{"compound": "the gas-phase dissociation W(CO)5(NMe3)⁻ → W(CO)5⁻ + NMe3", "method": "ωB97M-V//ωB97X-D3(BJ)", "remark": "not checked against measurements", "0 K dissociation energy [eV]": 0.13}